Relaxed structures from a DFT study of an In vacancy near the interface of pseudomorphic In0.5Ga0.5As on InP(001)

They can include metastable forms and reference structures, such as a clean host or a free molecule. Learned potentials proposed many of the starting structures, and made any amorphous part.

A periodic cell (As56Ga24In71P40, charge +3), relaxed in r2SCAN:
191
Lattice="11.8138 0 0 0 11.8138 0 0 0 35.5036" pbc="T T T"
As 10.271 7.465 0.746
As 10.267 1.55 0.767
As 4.362 1.562 0.758
As 1.527 4.328 0.762
As 7.424 4.321 0.753
As 4.359 7.471 0.77
As 1.526 10.227 0.761
As 7.429 10.23 0.765
Ga 2.938 2.937 2.213
Ga 8.828 2.926 2.205
In 0.004 5.917 2.165
In 5.898 5.894 2.169
Ga 8.846 8.829 2.201
Ga 2.941 8.855 2.229
In 5.885 11.798 2.173
In 11.806 11.792 2.176
As 10.197 4.442 3.635
As 1.594 1.437 3.679
As 7.476 1.441 3.69
As 4.289 4.443 3.676
As 1.584 7.364 3.705
As 7.491 7.351 3.68
As 10.203 10.31 3.667
As 4.288 10.353 3.692
In 11.784 2.952 5.048
In 5.846 2.923 5.118
Ga 2.961 5.912 5.14
Ga 8.855 5.874 5.091
In 5.887 8.848 5.108
Ga 8.822 11.744 5.094
In 11.802 8.862 5.151
Ga 2.936 11.804 5.158
As 10.247 1.408 6.533
As 1.584 4.362 6.588
As 7.467 4.449 6.603
As 4.308 7.388 6.626
As 10.153 7.353 6.639
As 7.472 10.317 6.614
As 4.268 1.469 6.662
As 1.573 10.354 6.656
Ga 8.56 2.623 7.726
In 0.241 6.13 7.869
In 11.803 0.023 8.129
Ga 2.917 2.949 8.126
In 5.86 5.893 8.105
Ga 2.969 8.883 8.08
Ga 8.849 8.896 8.088
In 5.886 11.793 8.082
As 7.469 7.413 9.535
As 10.22 10.336 9.55
As 7.498 1.488 9.57
As 4.282 4.418 9.56
As 1.617 7.419 9.616
As 4.279 10.37 9.575
As 1.522 1.535 9.693
As 11.798 3.082 10.896
Ga 8.937 0.043 10.998
In 5.885 2.978 11.025
Ga 2.932 5.861 11.031
In 11.809 8.908 11.043
Ga 2.953 0.007 11.105
In 5.878 8.911 11.064
Ga 8.574 6.266 11.348
As 10.42 1.58 12.388
As 1.518 4.3 12.439
As 4.368 1.45 12.507
As 7.511 4.436 12.486
As 4.313 7.337 12.489
As 1.611 10.329 12.519
As 7.544 10.4 12.478
As 10.275 7.434 12.564
Ga 2.97 2.885 13.949
Ga 8.965 2.998 13.921
In 0.074 0.027 14.004
In 0.003 5.847 14.01
In 5.907 5.92 14.038
Ga 2.98 8.836 13.956
Ga 8.863 8.933 13.992
In 5.948 11.806 14.029
As 7.581 1.532 15.369
As 4.293 4.383 15.399
As 1.615 7.382 15.395
As 7.521 7.441 15.425
As 4.328 10.294 15.421
As 10.247 10.365 15.416
As 1.63 1.51 15.464
As 10.23 4.403 15.465
Ga 8.886 0.031 16.872
In 5.942 2.953 16.905
Ga 2.966 5.9 16.868
Ga 8.863 5.932 16.882
In 0.021 8.859 16.914
Ga 2.987 11.797 16.881
In 0.024 2.953 16.98
In 5.918 8.867 16.964
As 4.404 1.378 18.323
As 7.455 4.536 18.33
As 4.373 7.277 18.339
As 10.29 7.3 18.333
As 1.56 10.426 18.332
As 7.474 10.456 18.332
As 10.287 1.381 18.36
As 1.567 4.538 18.354
In 2.984 2.947 19.909
In 8.866 2.963 19.918
In 2.965 8.855 19.917
In 8.875 8.871 19.912
In 5.927 0.003 19.964
In 0.012 5.917 19.964
In 5.915 5.904 19.964
In 0.02 11.802 19.965
P 1.49 1.497 21.388
P 7.389 1.504 21.4
P 4.451 4.404 21.4
P 10.354 4.415 21.393
P 1.481 7.408 21.402
P 7.389 7.41 21.387
P 4.451 10.314 21.39
P 10.357 10.313 21.401
In 8.872 0.001 22.868
In 0.012 2.951 22.897
In 5.917 2.952 22.913
In 2.962 5.903 22.869
In 8.868 5.911 22.866
In 0.009 8.859 22.913
In 5.917 8.859 22.904
In 2.966 11.81 22.866
P 10.343 1.471 24.346
P 1.489 4.434 24.347
P 7.399 4.44 24.349
P 4.433 7.375 24.347
P 1.492 10.345 24.35
P 7.397 10.344 24.347
P 4.432 1.466 24.35
P 10.338 7.375 24.351
In 2.958 2.949 25.83
In 8.867 2.951 25.828
In 0.004 5.902 25.83
In 5.912 5.904 25.831
In 2.96 8.856 25.83
In 8.864 8.858 25.831
In 0.006 11.812 25.83
In 5.913 11.809 25.831
P 1.479 1.473 27.301
P 7.387 1.474 27.299
P 4.435 4.427 27.299
P 10.342 4.427 27.301
P 1.479 7.38 27.299
P 7.386 7.38 27.301
P 4.436 10.334 27.301
P 10.343 10.334 27.299
In 0 2.948 28.773
In 5.907 2.947 28.773
In 2.954 5.901 28.773
In 8.861 5.901 28.774
In 0.001 8.854 28.773
In 5.907 8.854 28.773
In 2.954 11.808 28.774
In 8.861 11.808 28.773
P 4.423 1.479 30.253
P 10.33 1.478 30.25
P 1.481 4.416 30.251
P 7.389 4.416 30.252
P 4.423 7.386 30.251
P 10.331 7.385 30.253
P 1.482 10.323 30.252
P 7.389 10.323 30.251
In 2.947 2.945 31.738
In 8.856 2.942 31.736
In 5.903 5.899 31.695
In 11.811 5.897 31.697
In 2.95 8.852 31.737
In 8.855 8.851 31.737
In 5.903 11.804 31.697
In 11.81 11.807 31.696
P 1.462 1.446 33.209
P 7.372 1.443 33.206
P 4.43 4.448 33.203
P 10.34 4.44 33.205
P 1.467 7.351 33.205
P 7.369 7.352 33.207
P 4.431 10.352 33.207
P 10.338 10.354 33.203
In 5.893 2.94 34.633
In 11.802 2.941 34.648
In 5.896 8.848 34.644
In 11.808 8.853 34.634
In 2.949 5.898 34.692
In 8.851 5.89 34.685
In 2.943 11.802 34.692
In 8.85 11.798 34.691

A periodic cell (As56Ga24In71P40, charge +3), relaxed in r2SCAN:
191
Lattice="11.8138 0 0 0 11.8138 0 0 0 35.5036" pbc="T T T"
As 4.357 1.577 0.759
As 10.257 1.568 0.776
As 1.52 4.345 0.769
As 7.424 4.334 0.761
As 4.359 7.484 0.774
As 10.267 7.48 0.759
As 1.518 10.244 0.761
As 7.426 10.244 0.771
In 5.885 0.006 2.178
Ga 2.944 2.964 2.219
Ga 8.828 2.95 2.229
In 5.897 5.906 2.181
In 11.798 5.918 2.185
Ga 2.936 8.872 2.225
Ga 8.848 8.856 2.22
In 11.792 11.802 2.184
As 1.583 1.465 3.661
As 7.466 1.46 3.698
As 4.299 4.456 3.69
As 10.187 4.455 3.67
As 1.582 7.383 3.689
As 7.498 7.361 3.681
As 10.194 10.341 3.69
As 4.284 10.373 3.687
Ga 2.929 0.031 5.132
In 11.788 2.952 5.08
Ga 2.95 5.931 5.127
Ga 8.846 5.903 5.141
In 5.897 8.869 5.091
In 11.794 8.859 5.143
Ga 8.824 11.797 5.126
In 5.872 2.956 5.15
As 10.196 1.473 6.566
As 1.566 4.438 6.567
As 7.504 4.42 6.636
As 4.308 7.41 6.603
As 10.212 7.352 6.637
As 7.471 10.326 6.612
As 1.56 10.395 6.612
As 4.245 1.502 6.66
In 5.87 0 8.046
Ga 8.847 2.888 8.045
In 5.901 5.92 8.043
Ga 8.832 8.835 8.04
Ga 2.96 8.937 8
In 11.738 0.02 8.066
Ga 2.845 2.994 8.071
In -0.001 5.852 8.068
As 7.458 1.477 9.526
As 4.285 4.409 9.55
As 7.511 7.355 9.543
As 1.557 7.46 9.462
As 10.194 10.303 9.515
As 4.262 10.385 9.549
As 1.4 1.588 9.635
As 10.286 4.286 9.591
Ga 3.254 6.272 10.668
Ga 8.862 0.007 10.913
Ga 2.87 0.042 11.014
In 5.931 2.981 11.025
Ga 8.882 5.858 10.988
In 0.008 8.905 11.004
In 5.942 8.92 10.971
As 0.016 3.077 11.144
As 10.297 1.52 12.329
As 10.216 7.388 12.42
As 4.328 1.459 12.454
As 7.52 4.445 12.474
As 4.362 7.409 12.487
As 1.583 10.359 12.482
As 7.533 10.385 12.452
In 0.001 0.024 13.934
Ga 8.892 2.947 13.863
Ga 2.966 8.898 13.902
Ga 8.85 8.877 13.913
In 5.951 5.904 13.964
In 5.932 11.784 13.983
In 11.568 6.118 14.211
Ga 3.247 2.617 14.268
As 7.554 1.498 15.365
As 10.206 4.322 15.441
As 4.332 4.424 15.418
As 1.667 7.388 15.383
As 7.521 7.42 15.406
As 4.326 10.286 15.415
As 10.226 10.322 15.372
As 1.566 1.44 15.493
Ga 8.873 11.802 16.846
In 5.964 2.926 16.93
Ga 2.955 5.88 16.91
Ga 8.851 5.908 16.869
In 5.926 8.849 16.946
In 0.009 8.863 16.903
Ga 2.983 11.745 16.908
In 0.018 2.95 17.012
As 10.269 1.35 18.344
As 4.388 1.365 18.323
As 7.462 4.523 18.342
As 4.378 7.271 18.339
As 10.286 7.282 18.314
As 7.465 10.437 18.329
As 1.556 4.527 18.378
As 1.549 10.393 18.352
In 2.981 2.928 19.928
In 8.869 2.935 19.927
In 2.965 8.83 19.938
In 8.869 8.854 19.909
In 5.912 5.894 19.974
In 11.807 5.916 19.977
In 0.002 11.791 19.97
In 5.921 11.802 19.965
P 1.478 1.482 21.39
P 7.38 1.49 21.401
P 4.447 4.394 21.404
P 10.346 4.401 21.396
P 1.472 7.394 21.412
P 7.386 7.4 21.39
P 4.446 10.305 21.393
P 10.347 10.297 21.4
In 0.006 2.942 22.908
In 5.914 2.942 22.924
In 2.957 5.891 22.883
In 8.861 5.899 22.877
In 0.002 8.852 22.925
In 5.914 8.851 22.912
In 2.959 11.8 22.876
In 8.864 11.802 22.877
P 10.335 1.462 24.348
P 4.428 7.369 24.349
P 4.425 1.459 24.353
P 1.482 4.425 24.353
P 7.391 4.432 24.355
P 10.33 7.366 24.355
P 1.485 10.338 24.355
P 7.391 10.336 24.353
In 2.953 2.943 25.843
In 8.863 2.945 25.84
In -0.001 5.897 25.842
In 5.906 5.9 25.842
In 2.955 8.851 25.841
In 8.86 8.852 25.843
In 0 11.808 25.841
In 5.906 11.805 25.842
P 1.472 1.471 27.306
P 7.38 1.471 27.303
P 4.428 4.425 27.304
P 10.336 4.424 27.305
P 1.472 7.377 27.303
P 7.379 7.378 27.306
P 4.429 10.331 27.305
P 10.336 10.332 27.304
In 5.903 2.948 28.785
In 11.81 2.948 28.785
In 2.949 5.901 28.785
In 8.856 5.901 28.787
In 5.903 8.855 28.785
In 11.81 8.854 28.785
In 2.949 11.808 28.787
In 8.856 11.808 28.785
P 4.417 1.482 30.258
P 10.324 1.481 30.255
P 1.475 4.419 30.256
P 7.382 4.419 30.258
P 4.417 7.389 30.256
P 10.325 7.388 30.258
P 1.475 10.326 30.257
P 7.382 10.326 30.256
In 8.853 2.949 31.749
In 5.899 5.905 31.708
In 11.806 5.902 31.709
In 2.947 8.858 31.749
In 8.852 8.857 31.75
In 5.899 11.81 31.708
In 11.805 11.812 31.708
In 2.943 2.952 31.751
P 1.455 1.455 33.213
P 7.367 1.451 33.209
P 10.334 4.45 33.212
P 4.424 4.456 33.21
P 1.461 7.359 33.208
P 7.366 7.359 33.212
P 4.426 10.36 33.212
P 10.332 10.361 33.21
In 5.894 2.953 34.644
In 11.803 8.859 34.645
In 2.94 0.002 34.701
In 11.799 2.951 34.661
In 2.943 5.911 34.705
In 8.849 5.904 34.701
In 5.895 8.86 34.654
In 8.847 11.811 34.704

A periodic cell (As56Ga24In71P40, charge +2, net moment 1 μB), relaxed in r2SCAN:
191
Lattice="11.8138 0 0 0 11.8138 0 0 0 35.5036" pbc="T T T"
As 4.389 1.568 0.77
As 10.294 1.558 0.779
As 1.554 4.335 0.784
As 7.455 4.327 0.769
As 4.388 7.472 0.779
As 10.296 7.472 0.77
As 1.546 10.237 0.769
As 7.454 10.235 0.781
Ga 8.87 2.94 2.235
Ga 2.983 2.951 2.243
In 0.021 5.913 2.201
In 5.927 5.898 2.196
Ga 8.878 8.846 2.24
Ga 2.966 8.86 2.236
In 0.016 11.799 2.203
In 5.918 11.811 2.198
As 1.628 1.448 3.687
As 7.516 1.448 3.703
As 4.345 4.44 3.709
As 10.232 4.437 3.677
As 7.53 7.346 3.699
As 1.619 7.374 3.703
As 10.232 10.334 3.703
As 4.317 10.355 3.695
In 0.026 2.949 5.106
Ga 2.987 5.916 5.147
In 5.92 8.85 5.115
Ga 8.868 11.789 5.15
In 5.939 2.945 5.17
Ga 8.885 5.874 5.153
In 0.021 8.857 5.164
Ga 2.971 11.812 5.165
As 10.249 1.466 6.59
As 1.617 4.429 6.59
As 10.254 7.325 6.629
As 4.344 7.387 6.624
As 7.509 10.311 6.622
As 4.317 1.478 6.656
As 7.564 4.402 6.67
As 1.602 10.363 6.653
Ga 8.86 8.789 8.03
In 0.003 0.048 8.099
Ga 8.962 2.913 8.098
Ga 2.966 3.006 8.073
In 0.066 5.879 8.094
In 5.943 5.902 8.069
Ga 2.982 8.875 8.063
In 5.923 11.796 8.081
As 4.36 4.419 9.544
As 1.621 7.404 9.531
As 10.268 10.252 9.491
As 7.545 1.485 9.579
As 1.542 1.598 9.615
As 7.549 7.337 9.564
As 4.306 10.353 9.558
As 10.396 4.319 9.653
Ga 8.625 11.477 10.751
Ga 2.958 5.892 10.938
Ga 2.916 0.002 11.023
In 5.891 2.914 11.049
Ga 8.944 5.872 11.035
In 0.035 8.835 11.04
In 5.875 8.798 10.993
As 11.808 2.813 11.169
As 1.526 4.379 12.353
As 4.28 1.459 12.482
As 7.502 4.433 12.468
As 4.267 7.347 12.471
As 10.229 7.382 12.49
As 7.45 10.305 12.504
As 1.538 10.396 12.492
In 11.664 0.177 13.791
Ga 2.897 2.935 13.909
In 11.802 5.883 13.933
Ga 2.924 8.878 13.916
Ga 8.861 8.851 13.945
In 5.859 0.007 13.966
In 5.883 5.927 13.981
Ga 8.625 3.221 14.236
As 10.199 10.382 15.336
As 1.528 1.504 15.361
As 7.474 1.478 15.43
As 4.26 4.405 15.368
As 1.582 7.398 15.37
As 7.485 7.425 15.413
As 4.287 10.301 15.404
As 10.248 4.456 15.494
Ga 2.935 5.915 16.839
Ga 2.91 11.811 16.813
In 5.843 2.975 16.928
Ga 8.832 5.969 16.899
In 5.885 8.869 16.934
In 11.8 8.898 16.851
Ga 8.869 11.804 16.871
In 0.015 2.929 16.965
As 4.317 1.373 18.312
As 10.251 1.381 18.347
As 1.535 4.55 18.334
As 7.422 4.539 18.319
As 4.342 7.285 18.324
As 10.271 7.345 18.323
As 1.519 10.44 18.306
As 7.431 10.448 18.33
In 5.883 0.016 19.941
In 2.939 2.966 19.906
In 8.835 2.968 19.905
In 11.799 5.934 19.94
In 2.934 8.87 19.892
In 8.845 8.885 19.915
In 5.887 5.917 19.951
In 11.804 11.811 19.951
P 1.458 1.504 21.386
P 7.356 1.509 21.386
P 4.426 4.414 21.393
P 10.33 4.425 21.376
P 1.458 7.419 21.388
P 7.364 7.415 21.385
P 4.42 10.322 21.38
P 10.335 10.326 21.4
In 2.944 0.008 22.86
In 8.846 0.014 22.862
In 5.896 2.962 22.907
In 11.801 2.966 22.892
In 2.941 5.917 22.86
In 8.85 5.917 22.86
In 5.893 8.871 22.896
In 11.805 8.868 22.907
P 4.416 1.473 24.347
P 10.323 1.481 24.342
P 1.473 4.443 24.342
P 7.383 4.445 24.346
P 4.417 7.383 24.344
P 10.323 7.381 24.347
P 1.477 10.352 24.347
P 7.38 10.351 24.343
In 5.901 0.006 25.833
In 11.807 0.009 25.829
In 2.946 2.96 25.83
In 8.855 2.962 25.833
In 5.901 5.915 25.831
In 11.808 5.912 25.832
In 2.949 8.867 25.832
In 8.853 8.868 25.83
P 1.472 1.481 27.301
P 7.38 1.48 27.301
P 4.429 4.434 27.299
P 10.337 4.434 27.303
P 1.473 7.387 27.301
P 7.38 7.387 27.301
P 4.429 10.341 27.302
P 10.336 10.342 27.299
In 2.952 0.004 28.782
In 8.86 0.004 28.782
In 0 2.957 28.782
In 5.906 2.958 28.781
In 2.953 5.911 28.781
In 8.86 5.911 28.783
In -0.001 8.865 28.781
In 5.907 8.864 28.781
P 4.427 1.486 30.258
P 10.335 1.485 30.256
P 1.486 4.423 30.256
P 7.393 4.422 30.258
P 4.428 7.392 30.257
P 10.335 7.392 30.257
P 1.485 10.33 30.258
P 7.393 10.329 30.256
In 0.005 0.003 31.712
In 5.912 0 31.711
In 0.006 5.907 31.712
In 5.912 5.909 31.711
In 2.958 2.955 31.752
In 8.867 2.953 31.754
In 2.959 8.862 31.752
In 8.864 8.86 31.752
P 7.387 1.448 33.215
P 1.477 1.454 33.217
P 10.356 4.449 33.217
P 4.444 4.453 33.214
P 1.48 7.357 33.214
P 7.386 7.358 33.216
P 4.446 10.358 33.216
P 10.351 10.358 33.213
In 2.963 0 34.711
In 0.013 2.952 34.671
In 5.918 2.951 34.655
In 2.965 5.906 34.714
In 8.872 5.903 34.711
In 0.01 8.859 34.656
In 5.917 8.858 34.664
In 8.869 11.807 34.714

A periodic cell (As56Ga24In71P40, charge +2, net moment 1 μB), relaxed in r2SCAN:
191
Lattice="11.8138 0 0 0 11.8138 0 0 0 35.5036" pbc="T T T"
As 4.359 1.566 0.767
As 10.265 1.555 0.784
As 1.523 4.333 0.777
As 7.419 4.328 0.773
As 4.356 7.471 0.782
As 10.269 7.468 0.76
As 1.52 10.233 0.775
As 7.427 10.236 0.774
Ga 2.939 2.942 2.233
Ga 8.838 2.945 2.231
In 5.883 5.892 2.203
In 11.808 5.915 2.195
Ga 8.844 8.839 2.222
Ga 2.933 8.853 2.246
In 5.882 11.802 2.19
In 11.796 11.791 2.208
As 1.589 1.445 3.689
As 7.478 1.45 3.693
As 10.198 4.448 3.673
As 4.264 4.45 3.708
As 1.579 7.367 3.718
As 7.49 7.355 3.687
As 10.209 10.298 3.697
As 4.284 10.353 3.698
In 5.85 2.933 5.126
In 0.018 2.991 5.097
Ga 8.879 5.925 5.133
In 5.885 8.848 5.12
Ga 8.825 11.754 5.103
Ga 2.911 5.906 5.196
In 11.798 8.827 5.203
Ga 2.932 11.807 5.166
As 10.258 1.421 6.529
As 7.471 4.462 6.6
As 4.302 7.387 6.628
As 7.47 10.327 6.612
As 4.266 1.478 6.657
As 1.512 4.45 6.679
As 10.214 7.314 6.693
As 1.57 10.357 6.66
Ga 8.588 2.654 7.733
Ga 8.865 8.873 8.042
In 11.794 0.022 8.134
Ga 2.894 2.98 8.08
In 5.857 5.892 8.108
Ga 2.923 8.843 8.083
In 5.873 11.791 8.081
In 11.635 5.714 8.305
As 1.546 7.342 9.524
As 7.467 7.428 9.519
As 10.219 10.316 9.543
As 7.502 1.485 9.556
As 4.272 4.419 9.554
As 4.26 10.355 9.56
As 1.531 1.549 9.67
As 11.803 3.093 10.881
Ga 8.94 0.033 10.98
In 5.894 2.987 11.001
Ga 2.914 5.911 10.984
In 0.047 8.882 10.995
In 5.878 8.916 11.045
Ga 2.957 0.013 11.083
Ga 8.633 6.251 11.276
As 10.408 1.569 12.381
As 1.533 4.322 12.413
As 4.372 1.46 12.489
As 7.534 4.445 12.452
As 4.315 7.345 12.471
As 10.289 7.449 12.536
As 1.613 10.336 12.501
As 7.542 10.399 12.466
Ga 2.969 2.897 13.922
Ga 8.963 2.994 13.896
Ga 2.983 8.844 13.933
In 0.065 0.024 13.981
In 0.004 5.852 13.976
In 5.919 5.921 13.996
Ga 8.869 8.928 13.965
In 5.947 11.812 14.007
As 1.63 1.51 15.441
As 7.578 1.534 15.36
As 4.303 4.39 15.377
As 10.233 4.406 15.443
As 1.616 7.385 15.377
As 7.525 7.437 15.405
As 4.33 10.299 15.409
As 10.246 10.36 15.406
Ga 2.971 5.904 16.843
Ga 8.887 0.032 16.854
In 5.941 2.956 16.886
Ga 8.867 5.93 16.86
In 0.024 8.857 16.896
In 5.923 8.867 16.939
Ga 2.987 11.803 16.861
In 0.027 2.956 16.952
As 4.403 1.382 18.312
As 10.29 1.385 18.346
As 1.57 4.54 18.336
As 7.457 4.537 18.318
As 4.376 7.28 18.325
As 10.292 7.299 18.321
As 1.561 10.429 18.32
As 7.474 10.456 18.321
In 5.927 0.005 19.948
In 2.983 2.951 19.894
In 8.868 2.965 19.902
In 0.015 5.917 19.947
In 5.917 5.907 19.948
In 2.967 8.858 19.901
In 8.877 8.872 19.897
In 0.02 11.805 19.948
P 1.49 1.499 21.38
P 7.39 1.506 21.391
P 4.452 4.408 21.392
P 10.356 4.416 21.385
P 1.482 7.41 21.392
P 7.39 7.412 21.38
P 4.452 10.317 21.383
P 10.358 10.316 21.392
In 2.966 -0.001 22.857
In 8.872 0.003 22.859
In 0.013 2.953 22.889
In 5.918 2.954 22.903
In 2.963 5.905 22.86
In 8.869 5.912 22.857
In 0.01 8.861 22.903
In 5.918 8.861 22.895
P 4.433 1.469 24.346
P 10.343 1.472 24.342
P 1.489 4.436 24.343
P 7.399 4.442 24.345
P 4.434 7.377 24.343
P 10.338 7.377 24.347
P 1.492 10.347 24.346
P 7.398 10.346 24.343
In 0.006 -0.001 25.828
In 2.958 2.951 25.828
In 8.867 2.953 25.827
In 0.004 5.904 25.828
In 5.912 5.906 25.829
In 2.959 8.858 25.828
In 8.864 8.86 25.829
In 5.912 11.811 25.829
P 1.479 1.476 27.301
P 7.386 1.476 27.299
P 4.434 4.429 27.3
P 10.342 4.429 27.301
P 1.478 7.382 27.299
P 7.385 7.383 27.301
P 4.435 10.336 27.301
P 10.342 10.336 27.3
In 0 2.95 28.778
In 5.906 2.949 28.778
In 2.952 5.902 28.779
In 8.86 5.903 28.779
In -0.001 8.856 28.779
In 5.907 8.857 28.778
In 2.953 11.81 28.779
In 8.86 11.81 28.778
P 4.422 1.481 30.258
P 10.329 1.482 30.255
P 1.479 4.419 30.257
P 7.387 4.419 30.256
P 4.422 7.388 30.255
P 10.329 7.387 30.258
P 1.48 10.326 30.256
P 7.387 10.326 30.256
In 8.855 2.946 31.748
In 5.901 5.902 31.707
In 11.807 5.899 31.711
In 2.948 8.854 31.748
In 8.853 8.854 31.75
In 5.9 11.806 31.709
In 11.808 11.81 31.707
In 2.946 2.947 31.75
P 1.46 1.449 33.217
P 7.37 1.447 33.213
P 10.336 4.443 33.217
P 4.428 4.45 33.212
P 1.464 7.354 33.213
P 7.367 7.355 33.215
P 4.428 10.354 33.216
P 10.335 10.357 33.212
In 5.895 2.945 34.652
In 11.802 2.943 34.668
In 2.944 5.9 34.71
In 8.846 5.894 34.707
In 5.893 8.849 34.662
In 11.804 8.855 34.653
In 2.939 11.804 34.71
In 8.849 11.805 34.709

A periodic cell (As56Ga24In71P40, charge +2, net moment 1 μB), relaxed in r2SCAN:
191
Lattice="11.8138 0 0 0 11.8138 0 0 0 35.5036" pbc="T T T"
As 4.354 1.579 0.77
As 10.255 1.572 0.784
As 1.515 4.349 0.779
As 7.42 4.338 0.771
As 4.355 7.485 0.782
As 10.263 7.483 0.77
As 1.514 10.248 0.771
As 7.421 10.248 0.78
In 5.882 0.009 2.197
Ga 2.939 2.966 2.235
Ga 8.826 2.955 2.244
In 5.891 5.909 2.199
In 11.793 5.921 2.204
Ga 2.931 8.874 2.241
Ga 8.843 8.86 2.237
In 11.789 11.807 2.201
As 1.578 1.469 3.677
As 7.465 1.466 3.71
As 4.293 4.457 3.703
As 10.181 4.458 3.687
As 1.578 7.385 3.703
As 7.492 7.365 3.696
As 10.191 10.345 3.704
As 4.279 10.374 3.7
In 11.783 2.957 5.107
In 5.889 8.87 5.116
Ga 8.822 11.804 5.148
Ga 2.924 0.032 5.154
In 5.87 2.961 5.171
Ga 2.942 5.93 5.15
Ga 8.839 5.907 5.165
In 11.789 8.862 5.165
As 10.193 1.477 6.59
As 1.561 4.44 6.591
As 4.301 7.409 6.622
As 7.466 10.332 6.625
As 1.556 10.394 6.629
As 4.245 1.504 6.671
As 7.493 4.428 6.657
As 10.207 7.356 6.654
Ga 2.949 8.931 8.031
In 5.867 0.004 8.07
In 11.744 0.027 8.095
Ga 8.844 2.901 8.073
Ga 2.848 2.993 8.098
In 5.888 5.923 8.081
In 11.807 5.858 8.1
Ga 8.828 8.845 8.063
As 7.45 1.487 9.545
As 1.542 7.468 9.491
As 10.189 10.315 9.533
As 10.267 4.308 9.616
As 4.266 4.421 9.579
As 7.504 7.366 9.558
As 4.26 10.383 9.565
As 1.413 1.588 9.654
Ga 3.187 6.243 10.75
Ga 8.852 0.014 10.939
Ga 2.865 0.034 11.035
In 5.918 2.991 11.049
Ga 8.893 5.904 11.024
In 5.934 8.922 10.994
In 11.774 8.883 11.042
As 0.003 3.094 11.171
As 10.283 1.527 12.354
As 4.306 1.473 12.469
As 7.528 4.447 12.482
As 10.272 7.323 12.494
As 4.358 7.415 12.505
As 1.579 10.339 12.49
As 7.542 10.373 12.472
In 0.147 5.725 13.79
In 0.007 0.023 13.934
Ga 8.912 2.972 13.909
Ga 8.885 8.842 13.916
Ga 2.947 8.869 13.946
In 5.949 5.899 13.966
In 5.926 11.793 13.981
Ga 3.182 2.687 14.235
As 1.608 7.338 15.336
As 7.548 1.501 15.368
As 4.334 4.429 15.43
As 10.28 4.403 15.362
As 7.521 7.419 15.404
As 4.322 10.295 15.413
As 10.226 10.322 15.371
As 1.56 1.451 15.494
Ga 8.898 5.909 16.814
Ga 8.873 11.805 16.839
In 5.965 2.931 16.928
Ga 2.939 5.917 16.871
In 0.008 8.822 16.851
In 5.923 8.852 16.934
Ga 2.976 11.751 16.899
In 11.793 2.977 16.965
As 4.386 1.368 18.32
As 10.273 1.357 18.334
As 1.557 4.526 18.347
As 7.49 4.534 18.313
As 4.378 7.272 18.331
As 10.289 7.281 18.307
As 1.537 10.375 18.323
As 7.466 10.436 18.325
In 2.973 2.939 19.905
In 8.868 2.941 19.907
In 5.925 5.891 19.942
In 2.963 8.835 19.915
In 8.874 8.851 19.892
In 0.009 11.786 19.94
In 0.004 5.909 19.951
In 5.921 11.804 19.952
P 1.478 1.482 21.377
P 7.382 1.493 21.393
P 4.452 4.398 21.387
P 10.35 4.403 21.386
P 1.473 7.394 21.4
P 7.387 7.398 21.38
P 4.444 10.306 21.386
P 10.35 10.301 21.389
In 0.007 2.941 22.892
In 5.912 2.945 22.907
In 2.962 5.893 22.863
In 8.864 5.899 22.861
In 5.914 8.85 22.896
In 0.004 8.852 22.908
In 2.958 11.803 22.86
In 8.867 11.803 22.861
P 4.425 1.462 24.346
P 10.335 1.464 24.342
P 1.485 4.426 24.343
P 7.392 4.434 24.347
P 4.428 7.37 24.343
P 10.332 7.369 24.348
P 1.485 10.34 24.348
P 7.391 10.337 24.344
In 2.953 2.945 25.833
In 8.862 2.947 25.83
In 0.001 5.897 25.83
In 5.907 5.901 25.833
In 2.955 8.853 25.831
In 8.86 8.854 25.833
In 0 11.809 25.832
In 5.907 11.806 25.831
P 1.472 1.473 27.303
P 7.379 1.473 27.3
P 4.428 4.426 27.301
P 10.336 4.426 27.301
P 1.472 7.379 27.299
P 7.379 7.38 27.303
P 4.428 10.333 27.302
P 10.335 10.334 27.301
In 5.902 2.949 28.782
In 11.809 2.95 28.782
In 2.948 5.903 28.782
In 8.856 5.903 28.783
In 5.902 8.857 28.782
In 11.809 8.856 28.781
In 2.949 11.81 28.783
In 8.855 11.81 28.782
P 4.415 1.484 30.259
P 10.322 1.484 30.256
P 1.474 4.421 30.257
P 7.381 4.421 30.258
P 4.416 7.391 30.257
P 10.323 7.39 30.258
P 1.473 10.328 30.258
P 7.381 10.328 30.257
In 11.803 0 31.712
In 5.897 5.907 31.712
In 11.804 5.904 31.713
In 5.897 11.812 31.712
In 2.942 2.953 31.754
In 8.851 2.951 31.753
In 2.944 8.86 31.752
In 8.85 8.859 31.753
P 1.453 1.458 33.218
P 7.364 1.454 33.214
P 4.422 4.458 33.215
P 10.332 4.452 33.217
P 1.458 7.362 33.214
P 7.363 7.362 33.217
P 4.423 10.362 33.217
P 10.329 10.363 33.215
In 2.937 0.004 34.711
In 8.844 0 34.715
In 5.891 2.955 34.656
In 11.796 2.954 34.671
In 2.94 5.913 34.715
In 8.846 5.907 34.712
In 5.892 8.862 34.664
In 11.799 8.862 34.657
